Computed values

We ran PET-MAD-S 1.6 (machine-learned potential) on Sc2PBr in P4/mmm, no. 123 and found that its bulk modulus K is 82 GPa.
We ran PET-OMat-S (machine-learned potential) on Na2CuF4 in P21/c (+1.5% biaxial strain in the (100) plane, other dimensions held) and found that its energy relative to the unstrained structure is 1.845 meV per atom and its direction-averaged in-plane stress σip (positive for tension) is 1.489 GPa.